Computed values

DFT (r2SCAN) run on Os2Y2I (space group P-6m2, hexagonal) finished: ΔE_f = -0.63 eV atom⁻¹
Our DFT code (PBEsol) run on HfO2: monoclinic HfO2 with 3 C, 1 F and 1 H added, and 3 O removed, in charge state +2, structure 357b05 finished: energy relative to the starting structure = -4.88 eV
DFT (r2SCAN) run on Al2BaSe4 (space group Cccm, orthorhombic) finished: ΔE_f = -1.53 eV atom⁻¹
VASP (PBEsol with hybrid band edges) run on B-doped Si with a doping level of 10^20.4 cm⁻³ and a growth temperature of 400 °C finished: base-10 logarithm of the hole concentration per cm³ = 20.30, acceptor binding energy = 0.0274 eV, dopant chemical potential relative to saturation = 0.852 eV